Crystal; Case; Functional; Remark; Result
loss of CH3CH(CH2)CH3 from Al(CH3CH(CH2)CH3)2(EtCp)* to give Al(CH3CH(CH2)CH3)(EtCp)* and CH3CH(CH2)CH3* on the mixed Al/Ru termination of RuAl(110); -; harmonic transition-state theory on rev-vdW-DF2; this method missed its lab check on barriers; log10 of the fraction of gas-phase collisions with the surface that lead to reaction at 300 °C 0.0
the reaction H2O* → OH* + H* on Ru(0001) precovered with 2.0 CH2CHCHCH2 per nm²; 1.02 nm² cell; harmonic transition-state theory on r²SCAN+rVV10//rev-vdW-DF2; "the same calculation in rev-vdW-DF2 missed its lab check on clean surfaces' barriers; any barrier to entering the layer is left out"; log10 of the reactive sticking coefficient at 300 °C, neglecting site blocking by the layer -2.5
MoF5* → MoF4* + F* on Mo(110) precovered with 10.7 NH/nm²; 1.12 nm² cell; harmonic transition-state theory on RPBE//rev-vdW-DF2; "the barrier may be too high, as the path starts above the reactants' lowest state; the saddle has no imaginary mode on a rigid slab; the layer rearranges into a higher form than its reference, and a lower one may exist; may be too fast, as any rise to the separated fragments isn't counted"; log10 of the reactive sticking coefficient at 300 °C, neglecting site blocking by the layer -4.2
NH3* → NH2* + H* on Rh(211) already carrying 5.6 × 10¹⁴ Cl adatoms/cm²; 1.07 nm² cell; harmonic transition-state theory on RPBE//rev-vdW-DF2; "the barrier may be too high, as the path starts above the reactants' lowest state; the layer rearranges into a higher form than its reference, and a lower one may exist; any barrier to entering the layer is left out"; log10 of the reactive sticking coefficient at 300 °C, neglecting site blocking by the layer -11.5
CH3CH2OH* → CH2CH2OH* + H* on Ir(111) with 2.5 Me-amd per nm²; 1.61 nm² cell, Me-amd: N,N'-dimethylacetamidinate; harmonic transition-state theory on r²SCAN+rVV10//rev-vdW-DF2; "the same calculation in rev-vdW-DF2 missed its lab check on clean surfaces' barriers; any barrier to entering the layer is left out"; log10 of the reactive sticking coefficient at 300 °C, neglecting site blocking by the layer -4.2
the reaction SiF3N(CH3)2* → SiF2N(CH3)2* + F* on Si-terminated MnP-type RhSi(011) (axes b < a < c); -; harmonic transition-state theory on rev-vdW-DF2; "this method missed its lab check on barriers; the saddle is mainly another motion than the bond's breaking"; log10 of the fraction of gas-phase collisions with the surface that lead to reaction at 300 °C -0.6
reaction Cu(Me-amd)* → Cu(CH3NC(CH3)NCH2)* + H* on Al-terminated θ-CuAl2(001) precovered with 2.2 Me-amd per nm²; 1.83 nm² cell, Me-amd: N,N'-dimethylacetamidinate; harmonic transition-state theory on RPBE//rev-vdW-DF2; "the layer has a lower arrangement that the search missed; the surface itself rearranges; the layer rearranges into a higher form than its reference, and a lower one may exist; any barrier to entering the layer is left out; may be too fast, as any rise to the separated fragments isn't counted"; log10 of the reactive sticking coefficient at 300 °C, neglecting site blocking by the layer -2.4
reaction Al(C2H5)2(EtCp)* → Al(C2H5)(EtCp)* + C2H5* on Al-terminated NiAl(100); -; harmonic transition-state theory on optB88-vdW//rev-vdW-DF2; the same calculation in rev-vdW-DF2 missed its lab check on barriers; log10 of the fraction of gas-phase collisions with the surface that lead to reaction at 300 °C 0.0
surface reaction Si3H8_ad → SiH3SiHSiH3_ad + H_ad on Si-terminated TaSi2(10-12) in the presence of 15.7 coadsorbed F per nm²; 1.53 nm² cell; harmonic transition-state theory on RPBE//rev-vdW-DF2; "the layer has a lower arrangement that the search missed; the surface itself rearranges; counts from the reactant's rearranged layer; the top may be too high, as its layer is in a higher form than the reactant's; the search may have missed a lower arrangement of the layer; may include a further rebuilding of the surface"; log10 of the reactive sticking coefficient at 300 °C, neglecting site blocking by the layer -29.2
reaction Ni(EtCp)2* → Ni(cyclo[C(CHCH3)CHCHCHCH])(EtCp)* + H* on Ni/Si-terminated NiSi(111) precovered with 3.9 CH3 per nm²; 1.54 nm² cell; harmonic transition-state theory on r²SCAN+rVV10//rev-vdW-DF2; "the same calculation in rev-vdW-DF2 missed its lab check on clean surfaces' barriers; any barrier to entering the layer is left out; may be too fast, as any rise to the separated fragments isn't counted"; log10 of the reactive sticking coefficient at 300 °C, neglecting site blocking by the layer -3.3
surface reaction MoO2Br2_ad → MoO2Br_ad + Br_ad on Si-terminated Mo3Si(110) in the presence of 5.9 coadsorbed I per nm²; 1.35 nm² cell; harmonic transition-state theory on RPBE//rev-vdW-DF2; "the barrier may be far too high, as the path may not begin at the reactant's lowest pose; the layer rearranges into a higher form than its reference, and a lower one may exist; only an estimate, as no saddle converged; may be too fast, as any rise to the separated fragments isn't counted"; log10 of the reactive sticking coefficient at 300 °C, neglecting site blocking by the layer -25.9
Si2H6(a) → SiH3SiH2(a) + H(a) on Si-terminated t-WSi2(112) predosed to a coverage of 8.0 Cl atoms/nm²; 1.24 nm² cell; harmonic transition-state theory on r²SCAN+rVV10//rev-vdW-DF2; "the same calculation in rev-vdW-DF2 missed its lab check on clean surfaces' barriers; the layer has a lower arrangement that the search missed; the saddle has no imaginary mode on a rigid slab; the surface itself rearranges; may include a further rebuilding of the surface; any barrier to entering the layer is left out"; log10 of the reactive sticking coefficient at 300 °C, neglecting site blocking by the layer -6.6
the reaction Sc(N(CH3)2)3* → Sc(CH3NCH2)(N(CH3)2)2* + H* on Al/Sc-terminated Al3Sc(111) precovered with 10.3 H per nm²; 2.03 nm² cell; harmonic transition-state theory on RPBE//rev-vdW-DF2; may be too fast, as any rise to the separated fragments isn't counted; log10 of the reactive sticking coefficient at 300 °C, neglecting site blocking by the layer -16.7
reaction Al(CH3)2Cl* → Al(CH3)Cl* + CH3* on Al-terminated γ-TiAl(110) precovered with 17.5 F per nm²; 1.37 nm² cell; harmonic transition-state theory on rev-vdW-DF2; "this method missed its lab check on clean surfaces' barriers; the layer has a lower arrangement that the search missed; the barrier may be too high, as the path starts above the reactants' lowest state; the surface itself rearranges; the search may have missed a lower arrangement of the layer; may include a further rebuilding of the surface; any barrier to entering the layer is left out; DFT didn't follow the whole path; may be too fast, as any rise to the separated fragments isn't counted"; log10 of the reactive sticking coefficient at 300 °C, neglecting site blocking by the layer -4.2